Computed values

formula	symmetry	case	functional	remark	result
clean MgO(100) surface	-	F atom (bonded to Cl, and to Mg of the surface; one of 2 alike) of intact adsorbed ClF3, coverage 0.71 per nm²	HSE06 ΔSCF on r2SCAN+rVV10 geometries	its lab check passed, but had no case like this; at best metastable, as a reacted form is lower; less sure, as electrons probably drifted into a level that the hole pulls down	F 1s core-level binding energy (CLBE, from the surface's pre-adsorption vacuum level, aligned to one measured peak) 689.05 eV
the reaction Rh(acac)3* → Rh(acac)2* + acac* on Rh(111) precovered with 23.5 B per nm²	-	1.57 nm² cell, acac: acetylacetonate	harmonic transition-state theory on optB88-vdW//rev-vdW-DF2	the same calculation in rev-vdW-DF2 missed its lab check on clean surfaces' barriers; the layer has a lower arrangement that the search missed; the surface itself rearranges; the search may have missed a lower arrangement of the layer; DFT didn't follow the whole path; may be too fast, as any rise to the separated fragments isn't counted	log10 of the reaction probability per gas-surface collision at 300 °C -0.2
Ni2Al3	P-3m1	Ir diffusing by the vacancy mechanism, on Al's site, paired with a vacancy of Al	DFT (r2SCAN)	-	net Bader charge of the Ir atom in the transition state -2.35 e; m_Ir at the TS 0 Bohr magnetons; saddle-point relaxation volume -6.1 Å^3; closest Ir-Al contact in the saddle-point configuration 2.35 Å; closest Ir-Ni contact in the saddle-point configuration 2.53 Å
amorphous Ga-Zn oxide (Ga:Zn = 1:2)	-	O atom (bonded to 1 Ga and 2 Zn at 1.81 to 1.93 Å) (the lower in coupling of 2 such), defect-free, quenched sample 7	HSE06 on r2SCAN geometries	such values missed their lab check; a learned potential made the glass	¹⁷O C_Q 3.82 MHz